DFT results

V_O point defect at the 180° DW on (010) in o-HfO₂ (Pca2_1), with the tetragonal pattern kept and the polar layers in register, at -1% biaxial strain across the polar axis, charge +2, defect at (0.25, 0.75, 0.25) of the non-polar parent's cell, 3-fold O site, one defect per 53 Å² of wall
functional: LDA on r²SCAN+rVV10 geometries
remark: not checked against measurements; the wall slides freely from some places; the wall is held partway through a step, so it depends on the defects' spacing; uncorrected for its images' field, which can attract the wall
domain-wall binding energy of the defect (positive = bound): 0.702 eV

(Y_Hf, V_O) defect pair at the 180° domain wall parallel to (100) in the polar orthorhombic Pca2₁ phase of Hf₀.₅Zr₀.₅O₂, with the tetragonal pattern reversed and the polar layers in register, cations ordered in planes that alternate along c, charge +1, defect at (0, 0, 0) and (0.25, -0.25, -0.25) of the non-polar parent's cell, 3-fold O site, one defect per 51 Å² of wall
functional: PBEsol on r²SCAN+rVV10 geometries
remark: not checked against measurements; the defect changes its form as the wall passes; a layer can be half reversed, so the wall's places are only nominal; a lower state, in which the wall leaves or distant rows reverse, isn't counted; the wall slides freely from some places; the wall is held partway through a step, so it depends on the defects' spacing; uncorrected for its images' field, which can attract the wall
domain-wall binding energy of the defect (positive = bound): 0.881 eV

Hf in place of Zr at the 180° domain wall on (100) in polar orthorhombic (Pca21) Hf0.5Zr0.5O2, with the tetragonal pattern reversed and the polar layers in register, cations ordered in planes that alternate along c, charge 0, defect at (0.5, 0, 0.5) of the non-polar parent's cell, one defect per 51 Å² of wall
functional: r²SCAN+rVV10
remark: not checked against measurements
domain-wall binding energy of the defect (positive = bound): 0.005 eV
absolute energy difference between the two domains: 0.000 eV

(Y_Zr, V_O) defect pair at the 180° domain wall parallel to (010) in the polar orthorhombic Pca2₁ phase of ZrO₂, with the tetragonal pattern reversed and the polar layers in register, which is locally Pbca, charge +1, defect at (0, 0, 0) and (0.25, -0.25, -0.25) of the non-polar parent's cell, 3-fold O site, one defect per 54 Å² of wall
functional: r²SCAN on r²SCAN+rVV10 geometries
remark: not checked against measurements; the defect partly reverses its neighbours; the defect changes its form as the wall passes; a layer can be half reversed, so the wall's places are only nominal; uncorrected for its images' field, which can attract the wall
domain-wall binding energy of the defect (positive = bound): -0.064 eV